AMSET (on r2SCAN's bands) run on tetragonal calcium wolframate finished: electron mobility in the photodiode = 3.1 cm²/Vs, photodiode hole mobility μh = 3.4 cm²/Vs